Calculated properties

- Ga₂O₃ in the amorphous state, O atom (neighbours Ga at 1.83 Å (which has 4 O), Ga at 1.88 Å (4 O), Ga at 2.01 Å (5 O)), undefected host, quenched structure no. 4, broadening width 1 eV, energies corrected to reproduce the experimental peak in ZnO: r²SCAN with a full core hole (remark: such values missed their lab check; a learned potential made the glass) onset of the O K-edge absorption (where the cross-section reaches 0.25 Mb) 532.81 eV, centroid of the O K-edge absorption (over 528 to 548 eV) 538.65 eV, peak energy of the O K-edge absorption (1st of 3 peaks) 534.4 eV, peak energy of the O K-edge absorption (2nd of 3 peaks) 538.6 eV, peak energy of the O K-edge absorption (3rd of 3 peaks) 541.4 eV
- amorphous InGaZnO4 of low density (5.53 g/cm³), O atom (neighbours Ga at 1.83 Å (which has 4 O), In at 2.13 Å (5 O), In at 2.13 Å (5 O)), defect-free, quenched sample 4, 1 eV broadening, energy scale calibrated to ZnO's measured peak: r²SCAN with a full core hole (remark: such values missed their lab check; a learned potential made the glass) onset of the O K-edge absorption (where the cross-section reaches 0.25 Mb) 531.71 eV, centroid of the O K-edge absorption (over 528 to 548 eV) 538.53 eV, peak energy of the O K-edge absorption (1st of 3 peaks) 533.1 eV, peak energy of the O K-edge absorption (2nd of 3 peaks) 538.2 eV, peak energy of the O K-edge absorption (3rd of 3 peaks) 545.2 eV
- amorphous indium gallium zinc oxide with an atomic ratio of In:Ga:Zn = 2:2:1, O atom (neighbours Ga at 1.85 Å (which has 4 O), Ga at 1.85 Å (4 O), In at 2.15 Å (5 O)), undefected host, quenched structure no. 4, broadening width 1 eV, energies corrected to reproduce the experimental peak in ZnO: r²SCAN with a full core hole (remark: such values missed their lab check; a learned potential made the glass) onset of the O K-edge absorption (where the cross-section reaches 0.25 Mb) 532.53 eV, centroid of the O K-edge absorption (over 528 to 548 eV) 538.78 eV, peak energy of the O K-edge absorption (1st of 4 peaks) 534.2 eV, peak energy of the O K-edge absorption (2nd of 4 peaks) 537.4 eV, peak energy of the O K-edge absorption (3rd of 4 peaks) 539.9 eV, peak energy of the O K-edge absorption (4th of 4 peaks) 546.7 eV
- amorphous In-Ga mixed oxide with a molar In-to-Ga ratio of 1:1, O atom (neighbours Ga at 1.89 Å (which has 4 O), In at 2.08 Å (4 O), In at 2.18 Å (5 O); 2.12 Å from the defect) at an O vacancy (charge +2; the missing O was bonded to 2 In and 1 Ga; nearest metals In at 2.2 Å, In at 2.4 Å, Ga at 2.8 Å, Ga at 3.1 Å and Ga at 3.4 Å), broadened by 1 eV, energy scale aligned to the experimental peak of ZnO: LAK with a full core hole on r²SCAN geometries (remark: such values missed their lab check; a learned potential made the glass; includes a lasting rearrangement of the glass) onset of the O K-edge absorption (where the cross-section reaches 0.25 Mb) 531.39 eV, centroid of the O K-edge absorption (over 528 to 548 eV) 538.34 eV, peak energy of the O K-edge absorption (1st of 4 peaks) 532.9 eV, peak energy of the O K-edge absorption (2nd of 4 peaks) 537.7 eV, peak energy of the O K-edge absorption (3rd of 4 peaks) 540.4 eV, peak energy of the O K-edge absorption (4th of 4 peaks) 544.5 eV
- amorphous In-Ga-Zn oxide (In:Ga:Zn = 3:1:2), O atom (neighbours Ga at 1.87 Å (which has 4 O), In at 2.17 Å (5 O), In at 2.17 Å (5 O); 2.91 Å from the defect) at an O vacancy (charge +2; the missing O was bonded to 1 In, 1 Ga and 2 Zn; nearest metals Zn at 2.3 Å, In at 2.7 Å, Zn at 2.7 Å, Ga at 2.9 Å and Ga at 3.3 Å), 1 eV broadening, energy scale calibrated to ZnO's measured peak: LAK with a full core hole on r²SCAN geometries (remark: such values missed their lab check; a learned potential made the glass) onset of the O K-edge absorption (where the cross-section reaches 0.25 Mb) 531.61 eV, centroid of the O K-edge absorption (over 528 to 548 eV) 538.22 eV, peak energy of the O K-edge absorption (1st of 2 peaks) 534.0 eV, peak energy of the O K-edge absorption (2nd of 2 peaks) 537.8 eV
- amorphous indium gallium zinc oxide with an atomic ratio of In:Ga:Zn = 3:1:1, O atom (neighbours Ga at 1.85 Å (which has 4 O), In at 2.15 Å (6 O), In at 2.18 Å (6 O); 3.21 Å from the defect) at an O vacancy (charge 0; the missing O was bonded to 2 In and 1 Ga; nearest metals Ga at 1.6 Å, In at 1.9 Å, In at 2.6 Å, In at 3.5 Å and In at 3.7 Å), broadened by 1 eV, energy scale aligned to the experimental peak of ZnO: r²SCAN with a full core hole (remark: such values missed their lab check; a learned potential made the glass; it may ionize in a larger cell) onset of the O K-edge absorption (where the cross-section reaches 0.25 Mb) 531.93 eV, centroid of the O K-edge absorption (over 528 to 548 eV) 538.33 eV, peak energy of the O K-edge absorption (1st of 3 peaks) 533.6 eV, peak energy of the O K-edge absorption (2nd of 3 peaks) 536.3 eV, peak energy of the O K-edge absorption (3rd of 3 peaks) 538.2 eV
- amorphous indium gallium zinc oxide with an atomic ratio of In:Ga:Zn = 4:2:3, random O atom, without defects: LAK with a full core hole on r²SCAN geometries (remark: such values missed their lab check; a learned potential made the glass) onset of the O K-edge absorption (where the cross-section reaches 0.25 Mb, with 1 eV broadening, calibrated to ZnO's measured peak, mean over 32 sites) 531.80 eV, onset of the O K-edge absorption (where the cross-section reaches 0.25 Mb, with 1 eV broadening, calibrated to ZnO's measured peak, lowest of 32 sites) 531.07 eV, onset of the O K-edge absorption (where the cross-section reaches 0.25 Mb, with 1 eV broadening, calibrated to ZnO's measured peak, highest of 32 sites) 532.85 eV, scatter (1σ) of the onset of the O K-edge absorption (over 32 sites) 0.50 eV, onset of the O K-edge absorption (where the cross-section reaches 0.25 Mb, with 1 eV broadening, calibrated to ZnO's measured peak, mean over the 3 sites where it's bonded to 2 In, 1 Ga and 1 Zn) 531.96 eV, onset of the O K-edge absorption (where the cross-section reaches 0.25 Mb, with 1 eV broadening, calibrated to ZnO's measured peak, mean over the 3 sites where it's bonded to 2 In and 1 Zn) 531.37 eV
- amorphous In-Zn mixed oxide with a molar In-to-Zn ratio of 1:1, O atom (neighbours Zn at 1.93 Å (which has 5 O), In at 1.99 Å (5 O), In at 2.11 Å (6 O)), undefected host, quenched structure no. 3, broadening width 1 eV, energies corrected to reproduce the experimental peak in ZnO: LAK with a full core hole on r²SCAN geometries (remark: such values missed their lab check; a learned potential made the glass) onset of the O K-edge absorption (where the cross-section reaches 0.25 Mb) 531.32 eV, centroid of the O K-edge absorption (over 528 to 548 eV) 538.43 eV, peak energy of the O K-edge absorption (1st of 4 peaks) 533.7 eV, peak energy of the O K-edge absorption (2nd of 4 peaks) 538.1 eV, peak energy of the O K-edge absorption (3rd of 4 peaks) 541.1 eV, peak energy of the O K-edge absorption (4th of 4 peaks) 546.9 eV